Calculated properties

Q: What does r2SCAN on HSE06 geometries give for the C_O-V_O complex in baddeleyite (ZrO₂) (charge -1, spin 1/2, on the O site with 4 Zr at a mean 2.21 Å and the O site with 3 Zr at a mean 2.09 Å, about C1 symmetry, nucleus: Zr with 7 O at 2.06 to 2.28 Å, 3.39 Å from the atom with the most spin) (remark: not checked against measurements)?
A: The quadrupolar coupling constant of ⁹¹Zr is -24.5 MHz.

Task: estimate the r2SCAN on HSE06 geometries result for Al on Hf's site next to a vacancy of O in HfZrO4 (space group Pc) (polar orthorhombic phase, Hf and Zr in alternate (001) planes, charge 0, spin 1/2, on the O site with 2 Hf and 2 Zr at a mean 2.19 Å, about C1 symmetry, nucleus: Zr with 6 O at 2.03 to 2.26 Å, 3.52 Å from the atom with the most spin) (remark: not checked against measurements).
Answer: quadrupolar coupling constant of ⁹¹Zr -52.9 MHz

Task: estimate the DFT-HSE06 result for V_O in zircon-type ZrSiO₄ (charge -1, spin 1/2, about Cs symmetry, nucleus: Zr with 7 O at 2.11 to 2.29 Å, 3.56 Å from the atom with the most spin) (remark: not checked against measurements).
Answer: quadrupolar coupling constant of ⁹¹Zr -35.8 MHz and η_Q 0.45